PBEsol run on zinc blende mercury telluride(110) surface, t_film = 9.2 Å finished: electron affinity (EA) = 4.28 eV; vs measured: HgTe (F-43m): electron affinity = 5.5 eV
r²SCAN run on C [Fd-3m], (110) surface, 5.0 Å film, hydrogen-capped finished: electron affinity (EA) = 0.78 eV
PBE run on InBP2 [R3m], (11-20) surface, 5.5 Å film finished: electron affinity (EA) = 4.14 eV
PW91 run on orthorhombic tantala(010) surface [Pmmn, No. 59], t_film = 6.6 Å finished: electron affinity (EA) = 3.62 eV; vs measured: Ta2O5 (phase not stated): electron affinity = 3.3 eV
HSE06 run on rhombohedral ordered Sn0.25Si0.75(11-20) surface [R3m, No. 160], H-terminated 12.2 Å slab finished: electron affinity (EA) = 3.40 eV
LDA run on tetragonal ordered Sc0.75In0.25N(110) surface [P4/mmm, No. 123], t_film = 11.4 Å finished: electron affinity (EA) = 3.31 eV
LDA run on rhombohedral scandia(0001) surface [R-3c, No. 167], t_film = 4.7 Å finished: electron affinity (EA) = 1.76 eV
HSE06 run on platinum ditelluride, P_Te defect in a sheet, 12.5% P doping (remark: doubtful) finished: electron affinity (EA) = 4.62 eV